LaRhIn2 [Cmcm]
functional: DFT-r2SCAN
net magnetic moment: 0.0 μB per atom

Ba3CaO20Pd4Tb8 [Fdd2, no. 43]
functional: DFT-r2SCAN
remark: 4f moments left out
net magnetic moment: 0.0 μB per atom

HgLu2S4 [P-1, no. 2]
functional: DFT-r2SCAN
net magnetic moment: 0.0 μB per atom

HfHoN2 [P4/mmm, no. 123]
functional: DFT-r2SCAN
remark: 4f moments left out
net magnetic moment: 0.0 μB per atom